PbSnGe2 [No. 160]
functional: revPBE
theoretical bandgap energy: 0.00 eV

ilmenite-type ZnSnO3, biaxially strained by +3% in the (0001) plane
functional: PET-OMat-S (machine-learned potential)
wavenumber of the lowest-lying optical phonon at the Brillouin zone centre (negative if imaginary): 93.27 1/cm

ReO3 [No. 182], biaxially strained by +1.5% in the (0001) plane
functional: RPBE
electronic DOS in a window of about ±0.2 eV centered on the Fermi energy: 0.238 states/eV per atom
elastic strain energy: 4.395 meV per atom
mean in-plane stress (negative in compression): 4.274 GPa

MoTl6 [No. 225]
functional: RPBE
electronic DOS in a window of about ±0.2 eV centered on the Fermi energy: 1.121 states/eV per atom

HgZnSTe [R3m]
functional: PET-OMat-S (machine-learned potential)
modulus of rigidity (Hill average): 19.09 GPa
modulus of elasticity (Hill average): 50.21 GPa
C11: 75.65 GPa
C12: 31.85 GPa
C13: 26.07 GPa
C33: 87.42 GPa

beta′-TaRu, biaxially strained by +2% in the (001) plane
functional: DFT (PBE)
lattice strain perpendicular to the (001) planes: -2.441 %

Fe2Co3PtNi2 [No. 47]
functional: DFT (PBEsol)
V/N: 11.3 Å³ per atom

Si [No. 12], uniaxial strain ε = +2.4% along [100]
functional: Tersoff (force field)
elastic strain energy: 3.920 meV per atom
axial stress under uniaxial loading (tensile positive): 2.507 GPa